Simulation summary

Calculations on the elementary step cyclo[CH2CH2CH2CH2CH2CH2]_ads → cyclo[CH2CH2CH2CH2CH2CH]_ads + H_ads at the Si-terminated Mo3Si(110) surface with r²SCAN+rVV10//rev-vdW-DF2 (remark: not checked against measurements) yield a ΔE_rxn (species adsorbed separately) of 0.19 eV. Calculations on an O atom (bonded to 1 In and 2 Ga; 3.88 Å from the defect) at interstitial H (charge +1; as a hydroxyl; nearest metals Ga at 2.5 Å, In at 2.7 Å, In at 2.8 Å, Ga at 3.1 Å and In at 3.1 Å) in glassy InGaZnO4 with HSE06 on r²SCAN geometries (remark: such values missed their lab check; a learned potential made the glass) yield a nuclear quadrupole coupling constant C_Q of ¹⁷O of 5.13 MHz. Calculations on the H(i)-Si(Al) complex in α-Al2O3 in R-3c, #167 (charge 0, C1 symmetry, local vibrational mode: the 2nd highest of 3, a bend or wag of H across its bond to Si) with RPBE at r²SCAN's lattice (remark: the structure may be metastable in r2SCAN) yield a harmonic vibrational wavenumber of 1249 1/cm. Calculations on the reaction O-[C5H13O2Si]* + Hf(NMe2)4 → O-Hf(NMe2)3* + [C5H13O2Si]NMe2 (Hf(NMe2)4 = tetrakis(dimethylamido)hafnium) at a full inhibitor layer of trimethoxy(propyl)silane (bound by Si(nPr)(OMe)3 + H* → SiC5H13O2* + CH4O; 2.8 per nm²) on a-SiO2 (4.1 OH/nm²) (A = 1.45 nm² per cell) with rev-vdW-DF2//r²SCAN+rVV10 (remark: not checked against measurements; one patch of a glass that a learned potential made; the slab has a lower form) yield a transition-state energy referenced to the reactants at infinite separation of 2.37 eV, an activation barrier from the adsorbed state of 3.00 eV, an E(adsorbed products) − E(separated reactants) of 1.30 eV and a reaction energy from the separated reactants to the separated products of 0.31 eV. Calculations on an inhibitor layer of aniline (bound by aniline → C6H6N* + H*, opening a bond of the surface) on a-Si3N4 with 4.3 F/nm² and 4.3 NH/nm² (A = 1.16 nm² per cell) with r²SCAN+rVV10 (remark: this method missed its lab check on layers' densities and losses; one patch of a glass that a learned potential made; the slab has a lower form; this layer may not form) yield a reaction energy per molecule for raising the grafting density from 0 to 0.9 nm⁻² of -1.58 eV, a reaction energy per molecule for raising the grafting density from 0.9 to 1.7 nm⁻² of -1.28 eV, a reaction energy per molecule for raising the grafting density from 1.7 to 2.6 nm⁻² of -1.26 eV, a reaction energy per molecule for raising the grafting density from 2.6 to 3.4 nm⁻² of -0.93 eV and a reaction energy per molecule for raising the grafting density from 3.4 to 4.3 nm⁻² of -0.50 eV. Calculations on CO adsorbed on C49 TiSi2(021) with Si termination (a < c < b setting) with rev-vdW-DF2 (remark: this method missed its lab check) yield an adsorption energy E_ads (negative = bound) of -1.13 eV and a ΔE_f (vs. CH4(g), H2O(g), H2(g)) of 1.63 eV. With rev-vdW-DF2, we obtain for a SiH3SiH2 surface species on the mixed Ni–Si termination of NiSi(111) with cyclopentadienyl (Cp) preadsorbed at an areal density of 1.9 nm⁻² (in-plane cell area 1.54 nm²) a shortest bond from adsorbate Si to surface Si of 2.36 Å, a longest Si-H bond length in the adsorbate of 1.51 Å and a r(Si–Si) within the adsorbate of 2.35 Å. Calculations on wurtzite GaN with Zn on 12.5% of the cation sites and W on 4.17% of the cation sites (stress-free, one quasi-random Ga40Zn6W2N48 cell) with HSE06 (remark: this method missed its lab check) yield a theoretical energy band gap (counting any defect levels) of 2.20 eV.